Relaxed structures from a DFT study of P on Ir's site at the 1/2⟨110⟩ 60° dislocation in Ir (Fm-3m)

They can include metastable forms and reference structures, such as a clean host or a free molecule. Learned potentials proposed many of the starting structures, and made any amorphous part.

The defect in the dipole's cell (Ir629P), relaxed in PBEsol with the first 429 atoms held:
630
Lattice="41.2196 0 -0.6772 1.2199 26.5685 0.7014 0 0 8.1259" pbc="T T T"
Ir 34.02 0.874 -0.262
Ir 29.19 1.041 -0.292
Ir 24.336 1.26 -0.314
Ir 35.643 3.057 -0.193
Ir 30.854 3.17 -0.224
Ir 26.027 3.374 -0.24
Ir 32.51 5.323 -0.163
Ir 27.737 5.492 -0.171
Ir 22.82 5.698 -0.175
Ir 40.429 3.069 -0.131
Ir 37.247 5.254 -0.142
Ir 34.148 7.5 -0.118
Ir 38.822 7.468 -0.115
Ir 29.502 7.641 -0.119
Ir 24.94 7.872 -0.109
Ir 20.484 8.04 -0.073
Ir 35.735 9.694 -0.085
Ir 31.114 9.81 -0.072
Ir 26.536 10.019 -0.053
Ir 16.011 7.983 0.024
Ir 21.998 10.23 -0.01
Ir 32.693 11.983 -0.032
Ir 28.119 12.183 -0.007
Ir 23.564 12.403 0.025
Ir 34.266 14.157 0.003
Ir 29.71 14.351 0.036
Ir 17.475 10.246 0.074
Ir 19.005 12.484 0.07
Ir 25.146 14.57 0.064
Ir 15.953 14.682 0.139
Ir 20.551 14.695 0.09
Ir 31.289 16.51 0.081
Ir 26.728 16.74 0.107
Ir 22.118 16.889 0.12
Ir 32.864 18.65 0.14
Ir 12.946 10.178 0.213
Ir 14.444 12.432 0.158
Ir 28.342 18.902 0.157
Ir 23.715 19.074 0.159
Ir 30.177 21.048 0.21
Ir 25.382 21.24 0.206
Ir 11.497 7.925 0.259
Ir 31.897 23.159 0.285
Ir 27.056 23.379 0.269
Ir 28.732 25.497 0.338
Ir 23.893 25.694 0.313
Ir 33.594 25.281 0.363
Ir 2.274 7.549 0.544
Ir 6.922 7.704 0.468
Ir 3.997 3.19 0.607
Ir 0.762 5.301 0.563
Ir 5.506 5.436 0.586
Ir 8.803 3.365 0.669
Ir 10.305 5.602 0.677
Ir 12.145 1.304 0.775
Ir 17.028 1.386 0.948
Ir 13.699 3.519 0.879
Ir 21.9 1.357 1.022
Ir 18.641 3.585 1.041
Ir 36.431 0.846 1.119
Ir 31.609 0.943 1.074
Ir 26.766 1.15 1.052
Ir 33.252 3.097 1.143
Ir 28.447 3.265 1.122
Ir 23.597 3.489 1.104
Ir 15.245 5.711 1.092
Ir 38.034 3.048 1.187
Ir 34.88 5.274 1.2
Ir 39.614 5.263 1.228
Ir 30.131 5.398 1.186
Ir 25.317 5.599 1.183
Ir 20.22 5.746 1.175
Ir 36.484 7.469 1.239
Ir 41.159 7.496 1.235
Ir 31.819 7.558 1.235
Ir 27.206 7.746 1.238
Ir 18.258 8.008 1.315
Ir 22.705 7.995 1.259
Ir 33.421 9.737 1.276
Ir 38.051 9.682 1.26
Ir 28.818 9.905 1.289
Ir 24.265 10.141 1.319
Ir 34.992 11.925 1.309
Ir 30.401 12.073 1.334
Ir 19.733 10.259 1.379
Ir 25.842 12.299 1.363
Ir 21.284 12.469 1.398
Ir 31.987 14.239 1.375
Ir 27.432 14.466 1.405
Ir 22.851 14.649 1.43
Ir 33.558 16.403 1.414
Ir 13.752 7.978 1.495
Ir 15.216 10.219 1.49
Ir 16.726 12.467 1.462
Ir 13.652 14.636 1.533
Ir 18.251 14.704 1.465
Ir 29.015 16.632 1.451
Ir 24.428 16.827 1.468
Ir 15.171 16.891 1.512
Ir 19.802 16.921 1.481
Ir 30.62 18.785 1.506
Ir 26.037 19 1.513
Ir 16.707 19.131 1.51
Ir 21.382 19.122 1.511
Ir 13.537 21.285 1.504
Ir 18.272 21.353 1.531
Ir 15.081 23.522 1.514
Ir 11.82 25.629 1.454
Ir 12.154 12.372 1.579
Ir 32.638 20.94 1.566
Ir 27.77 21.151 1.564
Ir 23.007 21.306 1.554
Ir 29.471 23.274 1.63
Ir 24.653 23.467 1.613
Ir 19.867 23.557 1.579
Ir 16.652 25.742 1.564
Ir 21.483 25.749 1.647
Ir 9.222 7.81 1.74
Ir 10.664 10.097 1.656
Ir 31.159 25.386 1.703
Ir 26.309 25.604 1.682
Ir 1.602 3.119 1.934
Ir 3.131 5.362 1.928
Ir 4.603 7.618 1.871
Ir 6.399 3.274 1.99
Ir 7.892 5.521 1.958
Ir 9.719 1.218 2.072
Ir 11.224 3.461 2.081
Ir 14.583 1.353 2.225
Ir 19.468 1.397 2.347
Ir 16.165 3.555 2.34
Ir 12.782 5.647 2.277
Ir 34.02 0.874 2.447
Ir 29.19 1.041 2.416
Ir 24.336 1.26 2.395
Ir 21.138 3.581 2.435
Ir 35.643 3.057 2.515
Ir 30.854 3.17 2.485
Ir 26.027 3.374 2.469
Ir 32.51 5.323 2.546
Ir 27.737 5.492 2.538
Ir 17.706 5.741 2.507
Ir 22.82 5.698 2.534
Ir 40.429 3.069 2.577
Ir 37.247 5.254 2.567
Ir 34.148 7.5 2.59
Ir 38.822 7.468 2.594
Ir 29.502 7.641 2.589
Ir 24.94 7.872 2.6
Ir 20.484 8.04 2.636
Ir 35.735 9.694 2.624
Ir 31.114 9.81 2.636
Ir 16.011 7.983 2.732
Ir 26.536 10.019 2.656
Ir 21.998 10.23 2.698
Ir 32.693 11.983 2.677
Ir 28.119 12.183 2.702
Ir 23.564 12.403 2.733
Ir 34.266 14.157 2.712
Ir 29.71 14.351 2.745
Ir 17.475 10.246 2.783
Ir 19.005 12.484 2.778
Ir 25.146 14.57 2.772
Ir 15.953 14.682 2.848
Ir 20.551 14.695 2.799
Ir 31.289 16.51 2.79
Ir 26.728 16.74 2.816
Ir 17.486 16.921 2.847
Ir 22.118 16.889 2.828
Ir 32.864 18.65 2.849
Ir 12.946 10.178 2.922
Ir 14.444 12.432 2.867
Ir 28.342 18.902 2.866
Ir 14.371 19.093 2.871
Ir 19.045 19.142 2.863
Ir 23.715 19.074 2.867
Ir 30.177 21.048 2.919
Ir 25.382 21.24 2.915
Ir 15.905 21.333 2.87
Ir 20.639 21.343 2.898
Ir 17.475 23.554 2.904
Ir 14.233 25.7 2.857
Ir 11.497 7.925 2.968
Ir 31.897 23.159 2.993
Ir 27.056 23.379 2.977
Ir 22.258 23.529 2.953
Ir 28.732 25.497 3.046
Ir 23.893 25.694 3.022
Ir 19.07 25.762 2.969
Ir 33.594 25.281 3.072
Ir 6.922 7.704 3.177
Ir 3.997 3.19 3.316
Ir 0.762 5.301 3.272
Ir 5.506 5.436 3.295
Ir 2.274 7.549 3.253
Ir 8.803 3.365 3.377
Ir 10.305 5.602 3.386
Ir 12.145 1.304 3.484
Ir 13.699 3.519 3.587
Ir 17.028 1.386 3.657
Ir 21.9 1.357 3.731
Ir 18.641 3.585 3.749
Ir 36.431 0.846 3.828
Ir 31.609 0.943 3.783
Ir 26.766 1.15 3.761
Ir 28.447 3.265 3.831
Ir 23.597 3.489 3.813
Ir 15.245 5.711 3.801
Ir 38.034 3.048 3.895
Ir 33.252 3.097 3.852
Ir 34.88 5.274 3.908
Ir 39.614 5.263 3.937
Ir 30.131 5.398 3.894
Ir 25.317 5.599 3.892
Ir 20.22 5.746 3.883
Ir 36.484 7.469 3.947
Ir 41.159 7.496 3.944
Ir 31.819 7.558 3.943
Ir 27.206 7.746 3.947
Ir 18.258 8.008 4.023
Ir 22.705 7.995 3.968
Ir 33.421 9.737 3.985
Ir 38.051 9.682 3.968
Ir 28.818 9.905 3.998
Ir 24.265 10.141 4.028
Ir 34.992 11.925 4.018
Ir 30.401 12.073 4.043
Ir 19.733 10.259 4.088
Ir 25.842 12.299 4.071
Ir 21.284 12.469 4.106
Ir 31.987 14.239 4.084
Ir 27.432 14.466 4.114
Ir 22.851 14.649 4.139
Ir 33.558 16.403 4.122
Ir 13.752 7.978 4.203
Ir 15.216 10.219 4.199
Ir 16.726 12.467 4.17
Ir 13.652 14.636 4.241
Ir 18.251 14.704 4.174
Ir 29.015 16.632 4.16
Ir 24.428 16.827 4.177
Ir 15.171 16.891 4.221
Ir 19.802 16.921 4.19
Ir 30.62 18.785 4.215
Ir 26.037 19 4.222
Ir 16.707 19.132 4.218
Ir 21.382 19.122 4.219
Ir 13.537 21.285 4.213
Ir 18.272 21.353 4.239
Ir 15.081 23.522 4.222
Ir 11.82 25.629 4.163
Ir 12.154 12.372 4.288
Ir 32.638 20.94 4.275
Ir 27.77 21.151 4.273
Ir 23.007 21.306 4.263
Ir 29.471 23.274 4.339
Ir 24.653 23.467 4.322
Ir 19.867 23.557 4.287
Ir 16.652 25.742 4.273
Ir 9.222 7.81 4.449
Ir 10.664 10.097 4.365
Ir 31.159 25.386 4.411
Ir 26.309 25.604 4.39
Ir 21.483 25.749 4.355
Ir 1.602 3.119 4.642
Ir 3.131 5.362 4.637
Ir 4.603 7.618 4.579
Ir 6.399 3.274 4.699
Ir 7.892 5.521 4.667
Ir 9.719 1.218 4.78
Ir 11.224 3.461 4.79
Ir 14.583 1.353 4.933
Ir 16.165 3.555 5.048
Ir 12.782 5.647 4.985
Ir 29.19 1.041 5.125
Ir 24.336 1.26 5.103
Ir 19.468 1.397 5.056
Ir 21.138 3.581 5.144
Ir 34.02 0.874 5.156
Ir 35.643 3.057 5.224
Ir 30.854 3.17 5.194
Ir 26.027 3.374 5.178
Ir 27.737 5.492 5.246
Ir 17.706 5.741 5.216
Ir 22.82 5.698 5.243
Ir 40.429 3.069 5.286
Ir 32.51 5.323 5.254
Ir 37.247 5.254 5.275
Ir 34.148 7.5 5.299
Ir 38.822 7.468 5.302
Ir 29.502 7.641 5.298
Ir 24.94 7.872 5.308
Ir 20.484 8.04 5.344
Ir 35.735 9.694 5.333
Ir 31.114 9.81 5.345
Ir 16.011 7.983 5.441
Ir 26.536 10.019 5.365
Ir 21.998 10.23 5.407
Ir 32.693 11.983 5.385
Ir 28.119 12.183 5.411
Ir 23.564 12.403 5.442
Ir 34.266 14.157 5.42
Ir 17.475 10.246 5.492
Ir 19.005 12.484 5.487
Ir 29.71 14.351 5.454
Ir 25.146 14.57 5.481
Ir 20.551 14.695 5.508
Ir 31.289 16.51 5.499
Ir 26.728 16.74 5.525
Ir 22.118 16.889 5.537
Ir 12.946 10.178 5.63
Ir 14.444 12.432 5.576
Ir 15.953 14.682 5.556
Ir 17.486 16.921 5.556
Ir 32.864 18.65 5.557
Ir 28.342 18.902 5.574
Ir 14.371 19.093 5.58
Ir 19.045 19.142 5.572
Ir 23.715 19.074 5.576
Ir 30.177 21.048 5.628
Ir 25.382 21.24 5.623
Ir 15.905 21.333 5.579
Ir 20.639 21.343 5.607
Ir 17.475 23.554 5.613
Ir 14.233 25.7 5.565
Ir 11.497 7.925 5.676
Ir 31.897 23.159 5.702
Ir 27.056 23.379 5.686
Ir 22.258 23.529 5.662
Ir 23.893 25.694 5.73
Ir 19.07 25.762 5.678
Ir 33.594 25.281 5.78
Ir 28.732 25.497 5.755
Ir 6.922 7.704 5.885
Ir 3.997 3.19 6.024
Ir 0.762 5.301 5.981
Ir 5.506 5.436 6.003
Ir 2.274 7.549 5.961
Ir 8.803 3.365 6.086
Ir 10.305 5.602 6.094
Ir 12.145 1.304 6.192
Ir 13.699 3.519 6.296
Ir 17.028 1.386 6.366
Ir 21.9 1.357 6.439
Ir 36.431 0.846 6.537
Ir 31.609 0.943 6.492
Ir 26.766 1.15 6.47
Ir 28.447 3.265 6.539
Ir 23.597 3.489 6.521
Ir 18.641 3.585 6.458
Ir 15.245 5.711 6.509
Ir 38.034 3.048 6.604
Ir 33.252 3.097 6.561
Ir 34.88 5.274 6.617
Ir 39.614 5.263 6.645
Ir 30.131 5.398 6.603
Ir 25.317 5.599 6.6
Ir 20.22 5.746 6.592
Ir 36.484 7.469 6.656
Ir 41.159 7.496 6.652
Ir 31.819 7.558 6.652
Ir 27.206 7.746 6.655
Ir 18.258 8.008 6.732
Ir 22.705 7.995 6.677
Ir 33.421 9.737 6.694
Ir 38.051 9.682 6.677
Ir 28.818 9.905 6.707
Ir 24.265 10.141 6.737
Ir 34.992 11.925 6.726
Ir 19.733 10.259 6.796
Ir 30.401 12.073 6.752
Ir 25.842 12.299 6.78
Ir 21.284 12.469 6.815
Ir 31.987 14.239 6.792
Ir 27.432 14.466 6.823
Ir 22.851 14.649 6.848
Ir 33.558 16.403 6.831
Ir 13.752 7.978 6.912
Ir 15.216 10.219 6.908
Ir 16.726 12.467 6.879
Ir 18.251 14.704 6.882
Ir 29.015 16.632 6.869
Ir 24.428 16.827 6.886
Ir 15.171 16.891 6.929
Ir 19.802 16.921 6.899
Ir 30.62 18.785 6.923
Ir 26.037 19 6.931
Ir 16.707 19.132 6.927
Ir 21.382 19.122 6.928
Ir 13.537 21.285 6.922
Ir 18.272 21.353 6.948
Ir 15.081 23.522 6.931
Ir 11.82 25.629 6.871
Ir 12.154 12.372 6.997
Ir 13.652 14.636 6.95
Ir 32.638 20.94 6.983
Ir 27.77 21.151 6.981
Ir 23.007 21.306 6.971
Ir 29.471 23.274 7.048
Ir 24.653 23.467 7.03
Ir 19.867 23.557 6.996
Ir 16.652 25.742 6.982
Ir 10.664 10.097 7.074
Ir 31.159 25.386 7.12
Ir 26.309 25.604 7.099
Ir 21.483 25.749 7.064
Ir 9.222 7.81 7.158
Ir 3.131 5.362 7.346
Ir 4.603 7.618 7.288
Ir 1.602 3.119 7.351
Ir 6.399 3.274 7.407
Ir 7.892 5.521 7.376
Ir 9.719 1.218 7.489
Ir 11.224 3.461 7.498
Ir 14.583 1.353 7.642
Ir 12.782 5.647 7.694
Ir 19.468 1.397 7.765
Ir 16.165 3.555 7.757
Ir 21.138 3.581 7.852
Ir 17.706 5.741 7.925
Ir 17.486 16.921 8.265
Ir 14.371 19.093 8.289
Ir 19.045 19.142 8.28
Ir 15.905 21.333 8.287
Ir 20.639 21.343 8.316
Ir 17.475 23.554 8.321
Ir 14.233 25.7 8.274
Ir 22.258 23.529 8.371
Ir 19.07 25.762 8.387
Ir 38.846 0.856 -0.197
Ir 40.366 9.702 -0.107
Ir 37.295 11.906 -0.06
Ir 38.832 14.139 -0.045
Ir 35.826 16.355 0.037
Ir 40.361 16.393 -0.045
Ir 37.318 18.583 0.11
Ir 41.951 18.688 0.142
Ir 11.351 14.571 0.227
Ir 35.213 20.876 0.221
Ir 9.859 12.288 0.3
Ir 40.215 20.89 0.269
Ir 36.821 23.02 0.34
Ir 8.376 9.994 0.384
Ir 5.272 12.083 0.446
Ir 6.761 14.385 0.352
Ir 41.761 23.085 0.429
Ir 38.456 25.217 0.423
Ir 3.773 9.811 0.504
Ir 2.178 14.208 0.522
Ir 3.662 16.492 0.469
Ir 2.461 0.945 0.604
Ir 0.672 11.951 0.559
Ir 7.285 1.116 0.677
Ir 39.596 11.922 1.271
Ir 36.548 14.126 1.339
Ir 41.11 14.159 1.266
Ir 2.132 25.266 1.276
Ir 38.089 16.358 1.354
Ir 39.568 18.615 1.422
Ir 3.934 20.899 1.413
Ir 5.473 23.201 1.388
Ir 6.978 25.445 1.381
Ir 35.091 18.575 1.483
P 3.013 18.697 1.483
Ir 12.034 19.036 1.526
Ir 8.789 21.143 1.476
Ir 10.29 23.389 1.455
Ir 9.055 14.486 1.639
Ir 10.545 16.769 1.575
Ir 7.399 18.87 1.596
Ir 37.754 20.861 1.592
Ir 7.566 12.188 1.728
Ir 5.949 16.577 1.7
Ir 39.3 23.049 1.732
Ir 34.337 23.055 1.658
Ir 36.022 25.221 1.745
Ir 6.08 9.891 1.806
Ir 4.469 14.285 1.785
Ir 40.903 25.242 1.83
Ir 0.049 0.882 1.905
Ir 1.461 9.745 1.897
Ir 2.971 12.009 1.866
Ir 1.397 16.385 1.92
Ir 4.869 1.028 1.996
Ir 1.38 20.915 2.37
Ir 38.846 0.855 2.512
Ir 40.365 9.7 2.6
Ir 37.293 11.902 2.647
Ir 38.827 14.135 2.665
Ir 35.825 16.354 2.746
Ir 40.345 16.379 2.654
Ir 3.034 23.071 2.673
Ir 4.547 25.342 2.693
Ir 37.315 18.577 2.813
Ir 41.762 18.654 2.786
Ir 6.392 21.043 2.811
Ir 11.169 21.221 2.846
Ir 7.88 23.296 2.777
Ir 12.688 23.464 2.837
Ir 9.403 25.542 2.771
Ir 11.352 14.571 2.935
Ir 12.856 16.84 2.891
Ir 4.932 18.775 2.932
Ir 9.711 18.962 2.903
Ir 35.207 20.877 2.931
Ir 9.859 12.287 3.008
Ir 8.239 16.687 2.981
Ir 40.186 20.887 2.979
Ir 36.821 23.02 3.049
Ir 8.376 9.991 3.093
Ir 6.76 14.386 3.061
Ir 41.756 23.07 3.145
Ir 38.457 25.216 3.131
Ir 3.774 9.809 3.213
Ir 5.272 12.085 3.151
Ir 2.174 14.198 3.237
Ir 3.657 16.434 3.167
Ir 2.459 0.944 3.312
Ir 0.669 11.942 3.27
Ir 7.29 1.121 3.386
Ir 39.59 11.912 3.981
Ir 36.548 14.125 4.048
Ir 41.106 14.155 3.975
Ir 2.129 25.26 3.983
Ir 38.086 16.355 4.064
Ir 4.001 20.951 4.131
Ir 5.474 23.204 4.095
Ir 6.985 25.45 4.088
Ir 35.098 18.575 4.199
Ir 39.533 18.631 4.156
Ir 12.037 19.036 4.235
Ir 8.784 21.142 4.178
Ir 10.291 23.388 4.162
Ir 9.056 14.485 4.345
Ir 10.546 16.771 4.283
Ir 7.351 18.874 4.272
Ir 37.736 20.859 4.304
Ir 7.568 12.184 4.435
Ir 5.947 16.584 4.395
Ir 39.291 23.042 4.444
Ir 34.336 23.056 4.366
Ir 6.079 9.896 4.519
Ir 4.469 14.275 4.503
Ir 2.812 18.628 4.536
Ir 36.023 25.221 4.454
Ir 40.899 25.236 4.533
Ir 0.048 0.878 4.613
Ir 1.461 9.745 4.607
Ir 2.969 12.001 4.576
Ir 1.386 16.409 4.612
Ir 4.87 1.028 4.704
Ir 1.431 20.918 5.071
Ir 38.846 0.856 5.22
Ir 40.366 9.701 5.31
Ir 37.293 11.903 5.357
Ir 38.828 14.135 5.374
Ir 40.348 16.384 5.367
Ir 41.802 18.642 5.417
Ir 3.036 23.084 5.386
Ir 4.551 25.345 5.401
Ir 35.827 16.356 5.458
Ir 37.332 18.58 5.543
Ir 6.409 21.054 5.518
Ir 7.886 23.302 5.485
Ir 12.687 23.463 5.545
Ir 9.406 25.544 5.479
Ir 11.352 14.57 5.643
Ir 12.856 16.839 5.601
Ir 9.691 18.962 5.599
Ir 35.195 20.877 5.64
Ir 11.163 21.22 5.552
Ir 9.86 12.287 5.718
Ir 8.244 16.677 5.684
Ir 5.094 18.766 5.716
Ir 40.217 20.88 5.691
Ir 8.377 9.992 5.803
Ir 6.766 14.384 5.765
Ir 36.816 23.018 5.758
Ir 41.754 23.075 5.85
Ir 38.456 25.215 5.841
Ir 3.775 9.808 5.923
Ir 5.269 12.098 5.858
Ir 2.176 14.209 5.944
Ir 3.672 16.471 5.854
Ir 2.461 0.945 6.02
Ir 0.67 11.95 5.978
Ir 7.29 1.122 6.094
Ir 39.591 11.914 6.687
Ir 41.108 14.162 6.684
Ir 2.127 25.266 6.691
Ir 36.549 14.127 6.758
Ir 38.094 16.358 6.776
Ir 4.013 20.976 6.815
Ir 5.486 23.209 6.812
Ir 6.988 25.453 6.797
Ir 35.089 18.576 6.905
Ir 39.602 18.628 6.882
Ir 12.025 19.035 6.939
Ir 8.793 21.145 6.891
Ir 10.291 23.389 6.871
Ir 10.545 16.769 6.991
Ir 7.418 18.872 6.986
Ir 37.756 20.864 7.01
Ir 7.565 12.189 7.144
Ir 9.056 14.485 7.056
Ir 5.958 16.569 7.098
Ir 34.336 23.055 7.076
Ir 6.08 9.892 7.222
Ir 4.474 14.275 7.203
Ir 2.863 18.634 7.22
Ir 39.302 23.046 7.152
Ir 36.022 25.221 7.163
Ir 40.901 25.243 7.245
Ir 0.05 0.881 7.323
Ir 1.461 9.745 7.315
Ir 2.97 12.008 7.284
Ir 1.392 16.415 7.334
Ir 4.872 1.03 7.413
Ir 1.463 20.944 7.787
Ir 3.052 23.094 8.1
Ir 4.55 25.349 8.109
Ir 6.413 21.058 8.229
Ir 7.89 23.304 8.195
Ir 9.41 25.546 8.189
Ir 12.856 16.84 8.309
Ir 9.706 18.961 8.324
Ir 11.169 21.221 8.263
Ir 12.687 23.464 8.254
Ir 8.241 16.683 8.396
Ir 5.176 18.755 8.378
